First-principles data

Compound & Case & Theory & Remark & Cu 2p3/2 core-level binding energy relative to EF (calibrated against one experimental peak) [eV] & Cu 2p3/2 CLS relative to the substrate component [eV] \\
\hline
clean Cu(111) & surface Cu atom (bonded to H and 9 Cu, and to B of the adsorbate; 0.1 Å above the adsorbate-free surface's top heavy atom; one of 3 alike) beside intact adsorbed BH3, adsorption density 1.14 nm⁻² & RPBE ΔSCF on r2SCAN+rVV10 geometries & its lab check passed, but had no case like this & 932.85 & 0.04 \\